Relaxed structures from a DFT study of these cases:
- C on O's site with added H near the interface of amorphous HfO2 on amorphous In3GaZn2O8
- C on O's site near the interface of amorphous HfO2 on amorphous In3GaZn2O8

They can include metastable forms and reference structures, such as a clean host or a free molecule. Learned potentials proposed many of the starting structures, and made any amorphous part.

A periodic cell (CGa10HHf40In30O159Zn20, charge -1), relaxed in r2SCAN:
261
Lattice="11 0 0 0 11 0 0 0 26.6804" pbc="T T T"
In 1.653 9.252 0.223
O 4.303 5.698 0.311
O 4.996 0.022 0.516
Ga 0.795 4.065 0.744
O 3.399 8.241 0.684
In 9.591 1.803 0.9
O 10.484 5.389 0.914
Zn 4.997 1.885 1.065
O 0.354 7.78 1.112
O 6.954 5.289 1.423
Zn 6.866 7.385 1.44
O 7.399 9.64 1.447
O 8.813 7.323 1.577
In 9.567 9.376 1.75
O 0.519 2.594 1.896
In 4.804 9.474 1.907
O 0.647 10.21 1.876
In 1.822 0.953 1.995
O 1.896 5.019 2.001
In 3.606 6.481 2.079
Zn 7.169 0.403 2.216
In 8.836 5.255 2.316
O 9.195 0.402 2.437
O 3.514 2.16 2.411
Zn 5.86 4.108 2.433
Ga 0.675 6.429 2.386
O 6.38 2.265 2.459
O 9.107 3.2 2.755
O 5.322 7.588 2.757
O 3.077 10.395 2.903
Zn 2.964 3.783 3.326
O 2.063 7.314 3.267
O 4.545 4.997 3.464
O 5.739 10.682 3.492
O 10.467 5.873 3.671
In 1.49 9.224 3.666
Zn 4.205 0.831 3.795
Zn 7.699 2.43 3.899
O 10.211 9.064 3.852
In 10.917 3.399 4.001
O 0.654 1.286 4.22
O 7.848 5.598 4.231
In 9.923 0.111 4.461
In 5.713 6.539 4.665
In 9.19 7.357 4.662
O 7.963 0.663 4.848
O 1.792 3.901 4.836
O 7.223 8.059 4.862
In 6.575 9.912 5.278
O 3.461 1.372 5.436
O 6.965 3.092 5.602
O 9.701 3.534 5.702
O 3.793 6.882 5.66
O 1.808 9.257 5.713
Ga 8.022 4.632 5.846
In 1.489 1.261 6.194
In 2.564 5.249 6.252
O 4.674 9.718 6.277
O 6.268 5.477 6.389
O 10.63 0.058 6.463
O 9.858 7.954 6.526
Ga 3.31 8.45 6.495
In 7.594 1.431 6.792
Ga 4.193 0.424 6.852
Zn 5.461 3.58 6.91
Zn 0.297 9.172 6.933
O 7.39 10.357 7.157
O 5.535 1.56 7.389
O 8.8 5.348 7.38
O 3.788 4.23 7.533
O 0.965 5.543 7.483
In 10.495 4.014 7.716
O 2.657 0.361 7.841
O 0.75 2.296 7.901
Ga 9.124 7.075 7.93
Zn 6.372 6.028 8.217
O 2.815 8.085 8.231
O 8.806 2.121 8.287
In 10.297 0.532 8.519
O 7.513 7.549 8.725
O 0.478 9.73 8.806
O 6.335 4.045 8.858
Zn 1.44 6.737 8.993
H 7.746 1.254 9.147
In 6.958 9.634 9.055
O 10.378 7.036 9.278
Zn 5.246 1.252 9.362
Zn 2.046 1.966 9.37
In 2.603 9.805 9.474
O 4.821 10.339 9.534
In 4.284 4.479 9.596
O 9.029 10.008 9.71
O 7.099 0.831 9.768
O 9.957 4.298 9.775
O 3.939 2.47 9.889
O 5.283 6.405 9.864
In 7.894 3.476 10.101
O 2.631 5.676 10.255
Ga 10.491 8.802 10.257
O 10.569 1.132 10.441
O 2.357 0.468 10.716
O 1.304 8.037 10.685
Ga 9.798 5.959 10.819
O 1.635 3.016 11.142
In 6.998 7.106 11.102
In 3.763 7.215 11.112
O 6.492 9.074 11.065
In 8.646 0.468 11.308
O 8.008 5.344 11.271
O 9.154 7.715 11.35
In 10.597 2.998 11.53
O 3.459 9.158 11.63
Ga 5.056 10.137 11.555
Zn 0.824 0.34 11.818
In 3.523 1.955 11.953
C 8.509 2.531 12.037
O 4.043 4.107 12.112
In 2 4.81 12.147
O 10.797 9.699 12.068
O 5.375 0.893 12.18
O 10.907 5.37 12.188
O 5.352 6.825 12.579
In 1.379 8.378 12.781
Zn 8.044 4.165 13.004
O 7.911 10.466 12.984
O 10.967 1.429 13.141
O 2.615 6.632 13.209
In 9.178 8.784 13.184
Ga 4.928 5.17 13.295
O 2.646 1.035 13.617
O 5.168 9.871 13.667
O 6.371 4.26 13.877
O 10.768 7.564 13.932
Zn 9.19 1.794 13.952
O 1.19 3.96 13.973
O 7.704 7.65 14.025
Zn 5.881 8.108 14.042
Hf 6.393 0.432 14.118
Hf 10.994 5.615 14.392
Zn 3.394 10.415 14.387
O 9.111 4.85 14.484
O 2.245 8.822 14.72
Hf 1.091 1.931 14.756
O 5.25 1.974 15.1
O 4.289 5.333 15.05
O 8.136 0.725 15.182
Hf 3.174 7.035 15.356
O 10.276 2.597 15.487
Zn 8.271 6.689 15.531
O 0.688 0.106 15.588
O 4.926 8.025 15.739
Hf 5.814 3.942 15.798
O 1.513 5.98 15.845
O 2.496 2.359 16.235
O 6.032 10.774 16.155
O 10.031 6.019 16.341
O 7.483 2.893 16.426
O 3.315 10.635 16.402
Hf 9.224 3.99 16.469
O 6.979 5.465 16.451
Hf 1.434 9.757 16.7
Hf 4.399 1.243 16.815
O 7.675 7.97 17.044
Hf 7.886 0.939 17.161
O 2.599 7.812 17.342
Hf 5.881 9.004 17.277
O 4.618 3.488 17.393
O 10.898 8.315 17.355
O 0.183 4.103 17.571
O 9.57 10.694 17.594
Hf 0.655 6.41 17.658
Hf 2.085 3.304 17.91
O 6.012 1.324 18.246
O 9.28 2.07 18.243
O 8.667 4.671 18.292
Hf 9.115 8.83 18.288
Hf 7.093 6.048 18.394
O 5.357 7.346 18.434
O 7.324 10.086 18.503
O 1.445 10.608 18.543
O 3.422 1.852 18.683
O 2.224 5.2 18.721
O 4.675 9.818 18.79
O 0.927 2.101 19.06
Hf 10.542 0.537 19.229
Hf 3.551 8.082 19.211
Hf 5.245 2.988 19.417
Hf 10.113 3.654 19.423
O 6.113 4.755 19.445
O 10.709 5.857 19.522
O 8.392 7.216 19.488
O 1.491 7.719 19.768
O 10.162 9.448 19.904
Hf 6.276 0.002 20.127
Hf 2.649 0.562 20.083
O 6.837 2.247 20.485
Hf 1.552 5.769 20.627
O 3.714 6.643 20.624
O 9.928 1.926 20.699
O 4.598 1.062 20.759
O 8.791 4.449 20.786
O 2.995 9.592 20.772
O 0.769 0.125 21.003
O 0.576 3.971 21.007
O 4.316 3.705 21.113
Hf 9.311 6.343 21.149
O 7.996 10.871 21.071
Hf 0.73 9.052 21.225
O 2.354 1.921 21.643
O 5.849 9.599 21.663
Hf 7.472 3.437 21.931
O 0.116 6.963 21.9
Hf 0.405 2.117 22.044
O 8.008 7.607 22.071
Hf 4.429 5.519 22.178
O 6.438 5.165 22.388
O 2.305 5.66 22.506
Hf 7.95 9.567 22.526
Hf 4.129 2.184 22.648
Hf 4.042 9.199 22.628
O 10.095 9.376 22.722
O 1.998 8.574 22.843
O 8.895 5.42 23.088
O 4.018 0.116 23.162
O 6.164 2.322 23.208
O 8.813 2.646 23.27
O 4.83 7.341 23.252
O 4.049 4.084 23.597
O 0.588 0.646 23.69
O 0.393 3.224 23.783
Hf 7.263 6.588 23.79
Hf 1.354 6.88 23.796
O 8.503 10.909 24.172
O 7.197 8.611 24.293
Hf 9.692 4.209 24.524
O 3.188 1.933 24.601
Hf 10.407 10.218 24.568
Hf 7.474 1.706 24.671
O 3.814 9.206 24.824
O 6.067 0.191 24.909
O 10.94 5.896 24.904
O 5.765 5.798 25.006
O 2.797 6.295 25.032
O 0.532 8.499 25.2
Hf 4.065 0.159 25.265
Hf 1.111 1.876 25.255
O 8.034 3.491 25.515
O 8.397 6.225 25.496
Hf 3.81 4.271 25.565
Hf 4.479 7.354 25.563
Hf 7.231 9.861 26.035
O 10.758 0.545 26.126
O 10.57 3.117 26.18
O 9.239 9.127 26.168
O 5.275 3.125 26.315
O 2.116 3.505 26.281
Zn 6.733 4.672 26.295
Hf 10.013 7.104 26.316
O 2.314 0.308 26.483
O 7.881 0.932 26.616
O 5.964 8.299 26.617

A periodic cell (CGa10HHf40In30O159Zn20, charge -1), relaxed in r2SCAN:
261
Lattice="11 0 0 0 11 0 0 0 26.6804" pbc="T T T"
In 1.651 9.26 0.236
O 4.296 5.706 0.31
O 4.988 0.032 0.529
Ga 0.786 4.077 0.747
O 3.404 8.25 0.685
In 9.575 1.816 0.93
O 10.469 5.392 0.912
Zn 5.006 1.897 1.09
O 0.359 7.78 1.105
O 6.952 5.3 1.431
Zn 6.867 7.397 1.451
O 7.396 9.652 1.451
O 8.814 7.335 1.568
In 9.563 9.388 1.773
O 0.512 2.604 1.903
In 4.796 9.485 1.924
O 0.641 10.208 1.885
In 1.806 0.953 2.029
O 1.889 5.031 2
In 3.609 6.486 2.085
Zn 7.167 0.412 2.242
In 8.834 5.259 2.329
O 3.505 2.16 2.41
Ga 0.679 6.447 2.391
O 9.181 0.407 2.473
O 6.37 2.265 2.517
Zn 5.895 4.115 2.477
O 9.08 3.194 2.76
O 5.32 7.597 2.756
O 3.07 10.397 2.921
Zn 2.975 3.79 3.318
O 2.069 7.331 3.264
O 4.547 5.006 3.464
O 5.742 10.687 3.502
O 10.462 5.906 3.663
In 1.485 9.231 3.701
Zn 4.215 0.844 3.797
O 10.214 9.077 3.872
Zn 7.701 2.408 3.983
In 10.921 3.393 3.981
O 0.64 1.27 4.223
O 7.836 5.602 4.229
In 9.894 0.115 4.514
In 5.716 6.561 4.67
In 9.189 7.363 4.676
O 1.797 3.889 4.82
O 7.229 8.083 4.837
O 7.962 0.685 4.959
In 6.593 9.939 5.294
O 3.451 1.356 5.433
O 7.008 3.069 5.695
O 9.735 3.63 5.656
O 3.788 6.872 5.667
O 1.812 9.218 5.747
Ga 8.032 4.634 5.852
In 1.49 1.278 6.196
In 2.553 5.237 6.24
O 4.683 9.704 6.287
O 6.264 5.483 6.369
O 10.653 0.059 6.496
O 9.855 7.973 6.536
Ga 3.327 8.431 6.524
Ga 4.182 0.406 6.851
Zn 5.455 3.568 6.867
In 7.563 1.408 7.03
Zn 0.298 9.18 6.961
O 7.416 10.315 7.166
O 5.485 1.552 7.398
O 8.775 5.371 7.402
O 3.778 4.196 7.502
O 0.957 5.537 7.474
In 10.479 3.993 7.708
O 2.648 0.337 7.834
O 0.804 2.311 7.902
Ga 9.113 7.1 7.937
O 8.998 2.317 8.17
Zn 6.44 5.994 8.198
O 2.864 8.069 8.281
In 10.277 0.556 8.533
O 7.506 7.57 8.745
O 6.34 4.018 8.819
O 0.488 9.734 8.84
Zn 1.433 6.71 8.978
In 6.966 9.708 9.079
O 10.381 7.04 9.275
Zn 5.319 1.281 9.417
Zn 2.067 1.982 9.356
In 4.308 4.452 9.543
In 2.602 9.84 9.454
O 7.172 0.929 9.598
O 4.793 10.36 9.583
O 9.045 9.982 9.717
O 10.001 4.281 9.799
O 5.291 6.383 9.812
O 3.945 2.457 9.91
In 7.926 3.294 9.969
O 2.659 5.637 10.232
Ga 10.5 8.785 10.262
O 10.48 1.135 10.463
O 2.314 0.468 10.724
O 1.345 7.958 10.684
Ga 9.793 5.932 10.787
In 3.767 7.269 10.937
In 7.011 7.108 11.025
O 1.601 2.993 11.142
O 6.485 9.08 11.074
In 8.492 0.504 11.214
O 7.993 5.32 11.178
O 9.158 7.689 11.355
In 10.557 2.981 11.541
Ga 5.044 10.146 11.563
O 3.45 9.144 11.67
Zn 0.754 0.326 11.789
In 3.471 1.929 11.953
C 8.43 2.54 12.083
In 1.968 4.804 12.096
O 10.857 9.639 12.065
O 5.37 0.911 12.211
O 4 4.066 12.168
O 10.886 5.363 12.201
O 5.359 6.844 12.525
In 1.445 8.336 12.768
Zn 8.178 4.305 12.901
O 7.927 10.482 12.966
O 10.97 1.426 13.145
H 6.104 3.353 13.164
In 9.207 8.791 13.157
Ga 4.731 5.296 13.274
O 2.682 6.559 13.262
O 2.654 1.035 13.654
O 6.273 4.165 13.671
O 5.17 9.87 13.668
Zn 9.169 1.759 13.927
O 10.812 7.552 13.929
O 1.2 3.961 13.968
O 7.724 7.697 14.043
Zn 5.887 8.104 14.002
Hf 6.421 0.4 14.118
Hf 0.015 5.613 14.4
Zn 3.398 10.41 14.396
O 9.08 4.91 14.47
Hf 1.089 1.945 14.749
O 2.258 8.81 14.735
O 5.273 1.998 15.079
O 4.378 5.364 15.085
O 8.158 0.683 15.204
Hf 3.178 7.06 15.401
O 10.258 2.629 15.457
Zn 8.307 6.729 15.531
O 0.684 0.129 15.614
O 4.943 8.037 15.724
Hf 5.791 3.93 15.824
O 1.535 5.958 15.869
O 2.505 2.382 16.238
O 6.014 10.786 16.157
O 10.044 6.017 16.337
O 7.477 2.881 16.398
Hf 9.2 4.001 16.449
O 7.006 5.442 16.394
O 3.308 10.641 16.417
Hf 1.421 9.772 16.716
Hf 4.401 1.247 16.808
O 7.671 7.955 17.054
Hf 7.889 0.928 17.17
Hf 5.879 9.004 17.278
O 4.67 3.483 17.379
O 2.602 7.821 17.354
O 10.894 8.31 17.359
O 0.158 4.09 17.574
O 9.577 10.687 17.611
Hf 0.652 6.407 17.668
Hf 2.042 3.295 17.918
O 6.007 1.322 18.251
O 9.261 2.061 18.259
O 8.653 4.668 18.278
Hf 9.114 8.825 18.299
Hf 7.092 6.049 18.368
O 5.346 7.34 18.413
O 7.325 10.085 18.49
O 1.439 10.606 18.558
O 3.424 1.869 18.678
O 2.217 5.184 18.724
O 4.689 9.812 18.801
O 0.912 2.087 19.07
Hf 3.552 8.084 19.227
Hf 10.523 0.53 19.259
Hf 5.25 2.987 19.436
Hf 10.09 3.651 19.426
O 6.101 4.762 19.413
O 10.699 5.858 19.518
O 8.374 7.205 19.486
O 1.494 7.716 19.77
O 10.158 9.433 19.914
Hf 2.642 0.575 20.088
Hf 6.267 10.997 20.127
O 6.834 2.257 20.5
Hf 1.545 5.767 20.634
O 3.715 6.638 20.624
O 9.918 1.932 20.716
O 4.593 1.066 20.759
O 8.77 4.454 20.773
O 2.993 9.602 20.775
O 0.762 0.125 21.014
O 0.562 3.974 21.004
O 8.001 10.86 21.049
O 4.32 3.711 21.121
Hf 9.302 6.344 21.152
Hf 0.731 9.051 21.236
O 2.347 1.93 21.646
O 5.847 9.609 21.668
O 0.11 6.965 21.899
Hf 7.473 3.447 21.954
Hf 0.398 2.124 22.062
O 8.012 7.614 22.073
Hf 4.424 5.528 22.194
O 6.432 5.173 22.389
O 2.297 5.664 22.508
Hf 7.958 9.575 22.529
Hf 4.04 9.211 22.641
Hf 4.125 2.191 22.66
O 10.097 9.385 22.728
O 2 8.576 22.845
O 8.885 5.41 23.081
O 4.016 0.128 23.171
O 6.16 2.33 23.217
O 8.812 2.648 23.284
O 4.829 7.351 23.252
O 4.043 4.089 23.605
O 0.583 0.656 23.701
O 0.389 3.234 23.792
Hf 7.259 6.597 23.796
Hf 1.348 6.885 23.807
O 8.5 10.918 24.173
O 7.2 8.619 24.29
Hf 9.685 4.22 24.541
O 3.186 1.942 24.611
Hf 10.402 10.226 24.583
Hf 7.469 1.712 24.687
O 3.815 9.215 24.828
O 6.063 0.198 24.921
O 10.935 5.903 24.908
O 5.761 5.805 25.007
O 2.795 6.301 25.03
O 0.532 8.508 25.202
Hf 4.06 0.169 25.281
Hf 1.103 1.88 25.272
O 8.02 3.504 25.518
O 8.398 6.227 25.487
Hf 3.805 4.272 25.575
Hf 4.476 7.362 25.574
Hf 7.229 9.867 26.044
O 10.747 0.551 26.138
O 10.558 3.118 26.189
O 9.236 9.137 26.171
O 5.27 3.126 26.325
O 2.105 3.515 26.285
Zn 6.719 4.679 26.309
Hf 10.005 7.115 26.326
O 2.305 0.314 26.488
O 7.878 0.944 26.626
O 5.972 8.3 26.612

A periodic cell (CGa10HHf40In30O159Zn20, charge -1), relaxed in r2SCAN:
261
Lattice="11 0 0 0 11 0 0 0 26.6804" pbc="T T T"
In 1.654 9.259 0.234
O 4.303 5.702 0.311
O 4.994 0.032 0.525
Ga 0.791 4.078 0.745
O 3.405 8.247 0.683
In 9.579 1.818 0.918
O 10.475 5.396 0.916
Zn 5.001 1.899 1.073
O 0.357 7.785 1.111
O 6.951 5.296 1.428
Zn 6.865 7.391 1.444
O 7.393 9.649 1.449
O 8.811 7.334 1.571
In 9.559 9.387 1.763
O 0.51 2.608 1.901
In 4.803 9.482 1.917
O 0.636 10.216 1.879
In 1.807 0.959 2.013
O 1.89 5.032 2.002
In 3.606 6.486 2.081
Zn 7.16 0.412 2.226
In 8.832 5.263 2.324
O 3.503 2.169 2.399
Ga 0.675 6.444 2.392
O 9.176 0.411 2.462
O 6.36 2.264 2.504
Zn 5.879 4.116 2.461
O 9.079 3.2 2.756
O 5.32 7.595 2.757
O 3.071 10.4 2.9
Zn 2.966 3.792 3.321
O 2.065 7.332 3.263
O 4.543 5.005 3.464
O 5.743 10.684 3.505
O 10.46 5.897 3.669
In 1.482 9.237 3.678
Zn 4.218 0.849 3.769
O 10.205 9.074 3.861
Zn 7.695 2.416 3.956
In 10.909 3.402 3.985
O 0.629 1.28 4.213
O 7.832 5.614 4.228
In 9.893 0.115 4.49
In 5.704 6.562 4.67
In 9.183 7.366 4.674
O 1.788 3.886 4.825
O 7.956 0.683 4.939
O 7.22 8.082 4.865
In 6.588 9.939 5.306
O 3.423 1.351 5.399
O 6.98 3.089 5.659
O 9.707 3.603 5.665
O 3.77 6.864 5.662
O 1.802 9.246 5.723
Ga 8.017 4.645 5.845
In 1.47 1.282 6.183
In 2.536 5.233 6.253
O 4.669 9.694 6.274
O 6.251 5.491 6.378
O 10.635 0.061 6.476
O 9.841 7.977 6.537
Ga 3.3 8.428 6.5
Ga 4.154 0.397 6.798
In 7.566 1.442 6.949
Zn 5.446 3.595 6.878
Zn 0.293 9.18 6.947
O 7.38 10.364 7.199
O 5.478 1.545 7.339
O 8.765 5.373 7.392
O 3.759 4.193 7.518
O 0.932 5.531 7.474
In 10.452 3.993 7.716
O 2.653 0.35 7.838
O 0.777 2.309 7.886
Ga 9.095 7.1 7.937
O 8.939 2.277 8.199
Zn 6.409 6.005 8.214
O 2.801 8.078 8.24
In 10.267 0.558 8.513
O 7.487 7.579 8.741
O 6.32 4.021 8.827
O 0.46 9.742 8.823
Zn 1.412 6.718 8.976
In 6.958 9.719 9.11
Zn 5.231 1.237 9.276
Zn 2.048 1.968 9.337
O 10.359 7.031 9.278
In 2.574 9.808 9.467
In 4.284 4.463 9.567
O 4.781 10.331 9.607
O 9.027 10.007 9.708
O 7.047 0.964 9.832
O 9.96 4.271 9.794
O 5.253 6.398 9.831
O 3.938 2.451 9.904
In 7.893 3.269 9.998
O 2.618 5.656 10.228
Ga 10.48 8.777 10.252
O 10.534 1.16 10.431
O 2.328 0.469 10.723
O 1.312 8.018 10.678
Ga 9.748 5.916 10.798
In 6.979 7.074 11.04
O 1.602 3.034 11.122
In 3.732 7.215 11.061
O 6.504 9.062 11.098
In 8.602 0.476 11.247
O 7.96 5.287 11.202
O 9.126 7.683 11.346
H 6.063 1.341 11.508
In 10.563 3.009 11.55
Ga 5.037 10.071 11.565
O 3.428 9.139 11.673
Zn 0.761 0.324 11.772
In 3.397 2.008 11.933
O 10.786 9.673 12.048
C 8.477 2.501 12.092
O 4.013 4.115 12.118
In 1.97 4.838 12.123
O 5.424 0.962 12.151
O 10.874 5.362 12.186
O 5.326 6.838 12.55
In 1.379 8.382 12.781
Zn 8.019 4.193 12.953
O 7.918 10.492 12.986
O 0.014 1.427 13.137
O 2.592 6.629 13.221
In 9.157 8.778 13.158
Ga 4.904 5.19 13.29
O 2.719 1.077 13.645
O 5.173 9.956 13.604
Zn 9.211 1.774 13.945
O 6.357 4.284 13.858
O 10.757 7.57 13.925
O 1.194 3.968 13.96
Zn 5.851 8.144 13.987
O 7.678 7.703 14.056
Hf 6.493 0.423 14.226
Hf 10.989 5.623 14.382
Zn 3.401 10.424 14.407
O 9.101 4.864 14.466
O 2.247 8.837 14.723
Hf 1.108 1.95 14.756
O 5.295 1.963 15.096
O 4.299 5.349 15.061
O 8.23 0.66 15.242
Hf 3.173 7.042 15.354
O 10.288 2.61 15.476
Zn 8.272 6.694 15.514
O 0.719 0.127 15.597
O 4.925 8.065 15.703
Hf 5.837 3.944 15.782
O 1.513 5.985 15.842
O 6.056 10.754 16.148
O 2.518 2.374 16.239
O 10.034 6.02 16.335
O 7.503 2.87 16.405
O 7.013 5.447 16.446
O 3.333 10.643 16.42
Hf 9.223 3.998 16.452
Hf 1.442 9.766 16.712
Hf 4.408 1.263 16.815
O 7.686 7.953 17.058
Hf 7.923 0.932 17.21
O 2.61 7.818 17.34
Hf 5.896 8.978 17.275
O 4.656 3.478 17.385
O 10.909 8.312 17.358
O 0.185 4.097 17.57
O 9.606 10.686 17.622
Hf 0.658 6.405 17.654
Hf 2.081 3.303 17.919
O 6.018 1.312 18.245
O 9.285 2.058 18.273
O 8.677 4.657 18.288
Hf 9.13 8.822 18.299
Hf 7.11 6.036 18.394
O 5.357 7.32 18.404
O 7.344 10.087 18.49
O 1.46 10.607 18.558
O 3.431 1.859 18.687
O 2.231 5.197 18.718
O 4.711 9.792 18.803
O 0.93 2.098 19.068
Hf 3.562 8.074 19.212
Hf 10.553 0.528 19.263
Hf 5.258 2.985 19.422
Hf 10.122 3.654 19.429
O 6.127 4.752 19.45
O 10.716 5.858 19.522
O 8.397 7.208 19.493
O 1.508 7.719 19.772
O 10.176 9.431 19.918
Hf 2.659 0.566 20.093
Hf 6.279 10.99 20.127
O 6.848 2.242 20.486
Hf 1.562 5.771 20.629
O 3.729 6.634 20.617
O 9.94 1.931 20.72
O 4.608 1.06 20.76
O 8.798 4.451 20.785
O 3.009 9.594 20.774
O 0.781 0.123 21.019
O 0.586 3.976 21.009
O 8.013 10.856 21.05
O 4.33 3.704 21.116
Hf 9.32 6.345 21.157
Hf 0.746 9.048 21.235
O 2.362 1.927 21.647
O 5.861 9.607 21.673
Hf 7.479 3.438 21.933
O 0.126 6.966 21.902
Hf 0.416 2.126 22.061
O 8.018 7.613 22.072
Hf 4.439 5.521 22.183
O 6.447 5.167 22.391
O 2.314 5.668 22.506
Hf 7.966 9.573 22.528
Hf 4.052 9.205 22.637
Hf 4.137 2.188 22.656
O 10.105 9.382 22.732
O 2.011 8.575 22.849
O 8.903 5.426 23.088
O 4.021 0.123 23.168
O 6.17 2.325 23.209
O 4.84 7.345 23.25
O 8.815 2.655 23.279
O 4.054 4.087 23.6
O 0.593 0.656 23.701
O 0.397 3.235 23.792
Hf 7.268 6.595 23.793
Hf 1.358 6.883 23.803
O 8.506 10.919 24.173
O 7.207 8.617 24.292
Hf 9.692 4.219 24.535
O 3.194 1.942 24.61
Hf 10.41 10.226 24.58
Hf 7.476 1.713 24.68
O 3.825 9.211 24.826
O 6.068 0.199 24.917
O 10.945 5.903 24.911
O 5.769 5.803 25.007
O 2.802 6.296 25.03
O 0.537 8.508 25.204
Hf 4.065 0.166 25.275
Hf 1.111 1.883 25.27
O 8.034 3.498 25.522
O 8.402 6.226 25.493
Hf 3.812 4.272 25.569
Hf 4.483 7.357 25.569
Hf 7.232 9.866 26.039
O 10.752 0.556 26.137
O 10.568 3.123 26.187
O 9.241 9.138 26.172
O 5.28 3.127 26.315
O 2.115 3.513 26.288
Zn 6.731 4.678 26.302
Hf 10.012 7.113 26.323
O 2.31 0.312 26.484
O 7.878 0.942 26.624
O 5.971 8.301 26.613
